Calculated properties

LAK ΔSCF on r²SCAN geometries run on low-density amorphous InGaZnO4 (5.24 g/cm³), In atom (with a share of the trapped electrons; neighbours O at 2.13, 2.17 and 2.20 Å; nearest metal Zn at 2.58 Å; 2.58 Å from the defect) at interstitial H (charge -1; as a hydroxyl; nearest metals Ga at 2.4 Å, Zn at 2.5 Å, Zn at 2.5 Å, In at 2.6 Å and In at 3.1 Å) (remark: not checked against measurements; a learned potential made the glass; metals trap two of the electrons, and in HSE06 such forms are almost never as stable as charge +1; includes a lasting rearrangement of the glass; without the cell's charged background, about 0.2 eV higher per unit of positive charge) finished: ΔEB(In 3d) with respect to the pristine-film In average = -0.27 eV
r²SCAN ΔSCF run on bixbyite diindium trioxide, Cl dopant on an O site, charge +1, atom: In with 5 O at 2.07 to 2.20 Å and 1 Cl at 2.49 Å, 2.5 Å from the defect (remark: such values missed their lab check, which had only other elements) finished: indium 3d core-electron binding energy minus its value at the same site in the defect-free lattice = 0.71 eV, In 3d core-level shift with respect to the site-averaged pristine bulk value = 0.67 eV, In 3d initial-state CLS vs. the equivalent site in defect-free bulk = 0.78 eV, screening contribution to the In 3d binding-energy shift with respect to the corresponding site in the pristine crystal = -0.07 eV
r²SCAN ΔSCF run on a-InGaZnO (In:Ga:Zn = 5:1:3), In atom (neighbours O at 2.06, 2.15, 2.18, 2.20 and 2.23 Å; nearest metal Zn at 2.95 Å; 3.83 Å from the defect) at interstitial H (charge +1; as a hydroxyl; nearest metals Zn at 2.3 Å, In at 2.6 Å, In at 2.7 Å, In at 2.8 Å and In at 2.9 Å) (remark: not checked against measurements; a learned potential made the glass; without the cell's charged background, about 0.2 eV higher per unit of positive charge) finished: ΔEB(In 3d) with respect to the pristine-film In average = -0.13 eV
HSE06 ΔSCF on r²SCAN geometries run on a-InGaZnO (In:Ga:Zn = 1:3:6), In atom (neighbours O at 2.06, 2.12, 2.14, 2.14 and 2.19 Å; nearest metal Zn at 3.13 Å; 2.67 Å from the defect) at an O vacancy (charge +2; the missing O was bonded to 2 In, 1 Ga and 1 Zn; nearest metals In at 2.0 Å, Zn at 2.2 Å, Ga at 2.3 Å, In at 2.7 Å and Zn at 3.3 Å) (remark: not checked against measurements; a learned potential made the glass; includes a lasting rearrangement of the glass; without the cell's charged background, about 0.2 eV higher per unit of positive charge) finished: ΔEB(In 3d) with respect to the pristine-film In average = 0.14 eV
HSE06 ΔSCF on r²SCAN geometries run on a-InGaZnO (In:Ga:Zn = 2:2:1), In atom (neighbours O at 2.13, 2.16, 2.26, 2.41 and 2.44 Å; H at 1.89 Å; nearest metal In at 3.25 Å; 1.89 Å from the defect) at interstitial H (charge -1; as H on metal; nearest metals In at 1.9 Å, In at 2.0 Å, Zn at 2.5 Å, Ga at 2.7 Å and Zn at 3.1 Å) (remark: not checked against measurements; a learned potential made the glass; usually not the lowest form at this charge; includes a lasting rearrangement of the glass; without the cell's charged background, about 0.2 eV higher per unit of positive charge) finished: ΔEB(In 3d) with respect to the pristine-film In average = 0.44 eV
LAK ΔSCF on r²SCAN geometries run on amorphous In-Ga-Zn oxide (In:Ga:Zn = 2:1:1), In atom (neighbours O at 2.08, 2.11, 2.11, 2.14 and 2.34 Å; nearest metal In at 3.30 Å; 2.76 Å from the defect) at interstitial H (charge +1; as a hydroxyl; nearest metals Ga at 2.4 Å, In at 2.7 Å, In at 2.8 Å, Ga at 2.9 Å and Zn at 3.0 Å) (remark: not checked against measurements; a learned potential made the glass; without the cell's charged background, about 0.2 eV higher per unit of positive charge) finished: ΔEB(In 3d) with respect to the pristine-film In average = -0.05 eV
r²SCAN ΔSCF run on amorphous In-Ga-Zn oxide (In:Ga:Zn = 10:1:1), In atom (neighbours O at 2.04, 2.08, 2.23, 2.23, 2.27 and 2.52 Å; nearest metal In at 3.11 Å), defect-free, quenched sample 3 (remark: not checked against measurements; a learned potential made the glass) finished: ΔEB(In 3d) with respect to the pristine-film In average = -0.15 eV
r²SCAN ΔSCF run on amorphous In-Ga-Zn oxide (In:Ga:Zn = 3:1:2), In atom (with a share of the trapped electrons; neighbours O at 2.13, 2.14 and 2.26 Å; nearest metal Zn at 2.57 Å; 2.4 Å from the defect) at interstitial H (charge -1; as a hydroxyl; nearest metals In at 2.4 Å, In at 2.5 Å, Ga at 2.6 Å, Zn at 2.7 Å and Zn at 2.8 Å) (remark: not checked against measurements; a learned potential made the glass; metals trap two of the electrons, and in HSE06 such forms are almost never as stable as charge +1; without the cell's charged background, about 0.2 eV higher per unit of positive charge) finished: ΔEB(In 3d) with respect to the pristine-film In average = -0.20 eV
r²SCAN ΔSCF run on amorphous indium gallium oxide with an atomic In:Ga ratio of 3:1, In atom (neighbours O at 2.08, 2.18, 2.18 and 2.19 Å; H at 1.92 Å; nearest metal In at 3.09 Å; 1.92 Å from the defect) at an O vacancy holding one H (charge +1; as H on metal; the missing O was bonded to 3 In and 1 Ga; nearest metals In at 2.1 Å, In at 2.4 Å, In at 2.5 Å, Ga at 3.2 Å and Ga at 3.4 Å) (remark: not checked against measurements; a learned potential made the glass; includes a lasting rearrangement of the glass; without the cell's charged background, about 0.2 eV higher per unit of positive charge) finished: ΔEB(In 3d) with respect to the pristine-film In average = 0.26 eV
r²SCAN ΔSCF run on a-InGaZnO (In:Ga:Zn = 5:1:6), In atom (neighbours O at 2.05, 2.07, 2.16, 2.19 and 2.22 Å; nearest metal In at 3.14 Å), defect-free, melt-quenched sample 2 (remark: not checked against measurements; a learned potential made the glass) finished: ΔEB(In 3d) with respect to the pristine-film In average = 0.13 eV
LAK ΔSCF on r²SCAN geometries run on amorphous In-Ga-Zn oxide (In:Ga:Zn = 3:1:1), In atom (neighbours O at 2.06, 2.17, 2.20 and 2.44 Å; H at 1.75 Å; nearest metal Zn at 3.07 Å; 1.75 Å from the defect) at an O vacancy holding two H (charge 0; as two H on metals; the missing O was bonded to 1 In and 3 Zn; nearest metals Zn at 1.9 Å, Zn at 2.1 Å, In at 2.1 Å, Zn at 2.8 Å and Zn at 3.3 Å) (remark: not checked against measurements; a learned potential made the glass) finished: ΔEB(In 3d) with respect to the pristine-film In average = 0.27 eV
HSE06 ΔSCF on r²SCAN geometries run on a-InGaZnO (In:Ga:Zn = 1:1:4), In atom (with a share of the trapped electrons; neighbours O at 2.10, 2.12, 2.13, 2.28 and 2.44 Å; nearest metal In at 3.20 Å; 2.17 Å from the defect) at an O vacancy (charge 0; the missing O was bonded to 2 In and 2 Zn; nearest metals In at 1.8 Å, In at 2.2 Å, Zn at 2.4 Å, Zn at 3.0 Å and Zn at 3.4 Å) (remark: not checked against measurements; a learned potential made the glass; it may ionize in a larger cell) finished: ΔEB(In 3d) with respect to the pristine-film In average = -0.43 eV
HSE06 ΔSCF on r²SCAN geometries run on a-InGaZnO (In:Ga:Zn = 2:1:2), In atom (neighbours O at 2.18, 2.28, 2.34, 2.39, 2.40 and 2.46 Å; H at 1.90 Å; nearest metal Ga at 3.04 Å; 1.9 Å from the defect) at interstitial H (charge -1; as H on metal; nearest metals In at 1.9 Å, In at 2.0 Å, Zn at 3.1 Å, Zn at 3.2 Å and In at 3.3 Å) (remark: not checked against measurements; a learned potential made the glass; the structure isn't a minimum in HSE06; usually not the lowest form at this charge; without the cell's charged background, about 0.2 eV higher per unit of positive charge) finished: ΔEB(In 3d) with respect to the pristine-film In average = 0.16 eV
HSE06 ΔSCF on r²SCAN geometries run on wurtzite zinc monoxide, Sn–In complex (Sn_{Zn}–In_{Zn}), charge +1, atom: In with 4 O at 2.07 to 2.12 Å, part of the defect (remark: such values missed their lab check, which had only other elements) finished: In 3d core-level shift with respect to In_Zn in the +1 charge state = -0.55 eV
r²SCAN ΔSCF run on a-InGaZnO (In:Ga:Zn = 3:2:1), In atom (with a share of the trapped electrons; neighbours O at 2.08, 2.20 and 2.32 Å; nearest metal In at 3.14 Å; 1.65 Å from the defect) at an O vacancy (charge 0; the missing O was bonded to 2 In and 1 Ga; nearest metals In at 1.7 Å, In at 1.8 Å, Ga at 2.4 Å, In at 3.0 Å and Ga at 3.4 Å) (remark: not checked against measurements; a learned potential made the glass) finished: ΔEB(In 3d) with respect to the pristine-film In average = -0.63 eV
HSE06 ΔSCF on r²SCAN geometries run on amorphous In-Zn oxide (In:Zn = 1:1), nearest metal to an H on metal at an O vacancy holding one H (charge +1) (remark: not checked against measurements; a learned potential made the glass; without the cell's charged background, about 0.2 eV higher per unit of positive charge; some sites include a lasting rearrangement of the glass) finished: avg. ΔBE(In 3d) (6 In sites, vs. mean In BE of the defect-free film) = 0.16 eV, In 3d XPS binding-energy shift from the element's average in the defect-free film (lowest of 6 sites occupied by In) = -0.16 eV, In 3d chemical shift with respect to the average In 3d binding energy in the defect-free film, highest of 6 sites where that atom is indium = 0.65 eV, avg. ΔBE(Zn 2p) (6 Zn sites, vs. mean Zn BE of the defect-free film) = 0.28 eV, Zn 2p XPS binding-energy shift from the element's average in the defect-free film (lowest of 6 sites occupied by Zn) = 0.12 eV, Zn 2p chemical shift with respect to the average Zn 2p binding energy in the defect-free film, highest of 6 sites where that atom is zinc = 0.47 eV
LAK ΔSCF on r²SCAN geometries run on amorphous In-Ga oxide (In:Ga = 1:1), In atom (with a share of the trapped electrons; neighbours O at 2.10, 2.20, 2.23 and 2.45 Å; nearest metal In at 2.93 Å; 1.74 Å from the defect) at an O vacancy holding one H (charge -1; as H on metal; the missing O was bonded to 3 In; nearest metals In at 1.7 Å, In at 1.9 Å, In at 2.4 Å, Ga at 3.4 Å and In at 3.4 Å) (remark: not checked against measurements; a learned potential made the glass; metals trap two of the electrons, and in HSE06 such forms are almost never as stable as charge +1; without the cell's charged background, about 0.2 eV higher per unit of positive charge) finished: ΔEB(In 3d) with respect to the pristine-film In average = -0.24 eV
r²SCAN ΔSCF run on amorphous In-Zn oxide (In:Zn = 2:1), In atom (with a share of the trapped electrons; neighbours O at 2.19, 2.20, 2.30, 2.32 and 2.32 Å; nearest metal In at 3.04 Å; 2.42 Å from the defect) at interstitial H (charge -1; as a hydroxyl; nearest metals In at 2.3 Å, Zn at 2.3 Å, In at 2.4 Å, In at 2.5 Å and In at 2.9 Å) (remark: not checked against measurements; a learned potential made the glass; it may ionize in a larger cell; metals trap two of the electrons, and in HSE06 such forms are almost never as stable as charge +1; includes a lasting rearrangement of the glass; without the cell's charged background, about 0.2 eV higher per unit of positive charge) finished: ΔEB(In 3d) with respect to the pristine-film In average = -0.32 eV
HSE06 ΔSCF run on amorphous Al2O3 on amorphous In3GaZn2O8, In atom (bonded to 4 O at 2.08 to 2.12 Å; 4.0 Å from the defect's centre; 0.8 Å into the amorphous Al2O3 from the interface) at an O vacancy with added H (charge +3; 2.2 Å into the amorphous In3GaZn2O8 from the interface) in a stack (remark: atoms' shifts narrowly missed their lab check; one small model of the interface; includes a wider rearrangement of the stack; atoms move off their sites; the passivant doesn't stay bonded at the defect) finished: In 3d core-level shift relative to the same atom in the defect-free structure = 1.26 eV
r²SCAN ΔSCF run on a-InGaZnO (In:Ga:Zn = 1:4:1), In atom (with a share of the trapped electrons; neighbours O at 2.13, 2.18, 2.20 and 2.26 Å; nearest metal Ga at 2.65 Å; 4.54 Å from the defect) at interstitial H (charge -1; as a hydroxyl; nearest metals Ga at 2.4 Å, In at 2.4 Å, Ga at 2.6 Å, Ga at 2.7 Å and Ga at 3.3 Å) (remark: not checked against measurements; a learned potential made the glass; metals trap two of the electrons, and in HSE06 such forms are almost never as stable as charge +1; includes a lasting rearrangement of the glass; without the cell's charged background, about 0.2 eV higher per unit of positive charge) finished: ΔEB(In 3d) with respect to the pristine-film In average = -0.58 eV
LAK ΔSCF on r²SCAN geometries run on a-InGaZnO (In:Ga:Zn = 4:2:3), In atom (with a share of the trapped electrons; neighbours O at 2.09, 2.11, 2.16 and 2.30 Å; nearest metal In at 2.80 Å; 2.07 Å from the defect) at an O vacancy holding one H (charge -1; as H on metal; the missing O was bonded to 2 In and 1 Zn; nearest metals In at 1.7 Å, In at 2.1 Å, Zn at 2.1 Å, In at 3.4 Å and In at 3.5 Å) (remark: not checked against measurements; a learned potential made the glass; metals trap two of the electrons, and in HSE06 such forms are almost never as stable as charge +1; without the cell's charged background, about 0.2 eV higher per unit of positive charge) finished: ΔEB(In 3d) with respect to the pristine-film In average = -0.38 eV
r²SCAN ΔSCF run on amorphous indium gallium oxide with an atomic In:Ga ratio of 2:1, In atom (with a share of the trapped electrons; neighbours O at 2.14, 2.19, 2.31 and 2.36 Å; nearest metal In at 2.84 Å; 1.7 Å from the defect) at an O vacancy (charge 0; the missing O was bonded to 2 In and 1 Ga; nearest metals In at 1.7 Å, In at 1.7 Å, Ga at 2.6 Å, Ga at 3.1 Å and Ga at 3.3 Å) (remark: not checked against measurements; a learned potential made the glass; it may ionize in a larger cell) finished: ΔEB(In 3d) with respect to the pristine-film In average = -0.75 eV
r²SCAN ΔSCF run on a-InGaZnO (In:Ga:Zn = 1:2:1), In atom (neighbours O at 2.14, 2.15, 2.17, 2.19, 2.34 and 2.36 Å; nearest metal Zn at 2.93 Å), defect-free, melt-quenched sample 2 (remark: not checked against measurements; a learned potential made the glass) finished: ΔEB(In 3d) with respect to the pristine-film In average = 0.05 eV
r²SCAN ΔSCF run on a-InGaZnO (In:Ga:Zn = 1:3:2), In atom (with a share of the trapped electrons; neighbours O at 2.12, 2.15, 2.20 and 2.25 Å; nearest metal Ga at 2.64 Å; 2.21 Å from the defect) at an O vacancy (charge 0; the missing O was bonded to 3 In and 1 Ga; nearest metals Ga at 1.7 Å, In at 2.2 Å, In at 2.5 Å, In at 2.6 Å and Zn at 3.1 Å) (remark: not checked against measurements; a learned potential made the glass) finished: ΔEB(In 3d) with respect to the pristine-film In average = -0.41 eV
HSE06 ΔSCF on r²SCAN geometries run on CuAu-I ordered InGaAs2 (P-4m2), Zn on Ga's site, In and Ga in alternate (001) planes (the real alloy is mostly random), charge -1, atom: In with 4 As at 2.60 to 2.64 Å, 4.1 Å from the defect (remark: such values missed their lab check, which had only other elements; one k-point can split like atoms by about 0.3 eV) finished: In 3d binding energy shift with respect to the pristine bulk = -0.26 eV
HSE06 ΔSCF on r²SCAN geometries run on a-InGaZnO (In:Ga:Zn = 1:1:2), In atom (with a share of the trapped electrons; neighbours O at 2.14, 2.27, 2.31 and 2.50 Å; nearest metal In at 2.93 Å; 2.01 Å from the defect) at an O vacancy (charge 0; the missing O was bonded to 2 In and 1 Ga; nearest metals In at 2.0 Å, In at 2.4 Å, Ga at 2.6 Å, Zn at 3.1 Å and In at 3.8 Å) (remark: not checked against measurements; a learned potential made the glass) finished: ΔEB(In 3d) with respect to the pristine-film In average = -0.46 eV
LAK ΔSCF on r²SCAN geometries run on amorphous indium zinc oxide with an atomic In:Zn ratio of 1:3, In atom (with a share of the trapped electrons; neighbours O at 2.12, 2.15 and 2.16 Å; nearest metal Zn at 3.12 Å; 3.01 Å from the defect) at interstitial H (charge -1; as a hydroxyl; nearest metals Zn at 2.6 Å, In at 2.7 Å, In at 2.8 Å, Zn at 2.9 Å and Zn at 2.9 Å) (remark: not checked against measurements; a learned potential made the glass; it may ionize in a larger cell; metals trap two of the electrons, and in HSE06 such forms are almost never as stable as charge +1; without the cell's charged background, about 0.2 eV higher per unit of positive charge) finished: ΔEB(In 3d) with respect to the pristine-film In average = -0.75 eV
r²SCAN ΔSCF run on a-InGaZnO (In:Ga:Zn = 4:1:1), metal with a share of the trapped electrons at an O vacancy (charge 0) (remark: not checked against measurements; a learned potential made the glass; some sites may ionize in a larger cell; some sites aren't minima in HSE06; some sites include a lasting rearrangement of the glass) finished: avg. ΔBE(In 3d) (16 In sites, vs. mean In BE of the defect-free film) = -0.31 eV, In 3d XPS binding-energy shift from the element's average in the defect-free film (lowest of 16 sites occupied by In) = -0.59 eV, In 3d chemical shift with respect to the average In 3d binding energy in the defect-free film, highest of 16 sites where that atom is indium = 0.03 eV, 1σ spread of the In 3d core-level binding-energy shift over 16 sites where that atom is In = 0.20 eV, mean In 3d core-level binding-energy shift over the 11 sites bonded to 4 O (relative to the In mean in the defect-free film) = -0.36 eV, mean In 3d core-level binding-energy shift over the 3 sites bonded to 5 O (relative to the In mean in the defect-free film) = -0.16 eV
r²SCAN ΔSCF run on amorphous indium gallium oxide with an atomic In:Ga ratio of 1:2, In atom (with a share of the trapped electrons; neighbours O at 2.12, 2.15, 2.18 and 2.62 Å; nearest metal In at 2.72 Å; 2.85 Å from the defect) at interstitial H (charge -1; as a hydroxyl; nearest metals Ga at 2.4 Å, In at 2.5 Å, In at 2.8 Å, Ga at 2.9 Å and Ga at 3.0 Å) (remark: not checked against measurements; a learned potential made the glass; it may ionize in a larger cell; metals trap two of the electrons, and in HSE06 such forms are almost never as stable as charge +1; without the cell's charged background, about 0.2 eV higher per unit of positive charge) finished: ΔEB(In 3d) with respect to the pristine-film In average = -0.81 eV